AlB₂P₂As [I4̄m2] | r2SCAN (remark: doubtful) | mean electron effective mass 0.35 m_e
half-Heusler DyPtSb | HISS | computed band gap 0.00 eV
CaLa₄Te₅ [I4/mmm], v_{La} (q = 0) (site 1 of 2), 50-atom cell, from the pure elements | r²SCAN+SOC (remark: doubtful: it includes the strain energy of another functional's geometry) | formation energy 1.45 eV
La₃GaO [P4/mmm], Hᵢ (q = 0), 25-atom cell, from the pure elements | r²SCAN+SOC (remark: doubtful: it includes the strain energy of another functional's geometry) | formation energy -0.61 eV
Ni2In-type MnCoGe, Au_{Mn}, 1 in 12 | PBEsol | density of states within about 0.4 eV of the Fermi level 0.779 states/eV per atom | spin polarisation near the Fermi level -12.91 % | net spin moment of the cell 32.05 μB | largest spin moment on one atom 2.783 μB
ZrSi₂O₆ [C2/c] | PBEsol (remark: doubtful) | mean electron effective mass 3.92 m_e
La₃Ni₃Ge₂, (001) thin film, about 8 Å thick (on the ordered crystal's own axes) | HSE06 | computed band gap 0.00 eV
InTeS [Cmcm], (110) slab, 11.3 Å film | LDA | work function 5.14 eV
HfPtNiIn [F-43m], (110) surface, 11.3 Å film | HSE06 (remark: doubtful: it includes the strain energy of another functional's geometry) | surface energy 1.50 J/m2
MgZn₄S₃Te₂ [R3m] | OFR2 | mean electron effective mass 0.16 m_e
AgAlS₂ [Pna2₁], (010) slab, 15.7 Å film | r²SCAN+D4 (remark: doubtful: it includes the strain energy of another functional's geometry) | surface energy 0.64 J/m2
ilmenite-type ZnTiO3 [R-3], Cd substituting for Zn, 25% Cd | HISS | computed widest gap near the Fermi level 5.603 eV | computed gap between filled and empty levels 5.603 eV; vs observed: undoped ZnTiO3 (R-3): band gap = 3.06 eV